First-principles data

r2SCAN+D3(BJ) gives AlZnAsO (Pca2$_1$, No. 29) (remark: doubtful) a ⟨ε$_∞$⟩ of 7.413 and a static refractive index n(0) averaged over directions of 2.723.